Calculated properties

K2SeBr3Cl3 (R3m), (1+1) SL by r2SCAN -> hole effective mass (harmonic mean over directions) 1.897 m_e
ferroelectric lithium niobate (R3c) by PBEsol -> hole effective mass (harmonic mean over directions) 1.855 m_e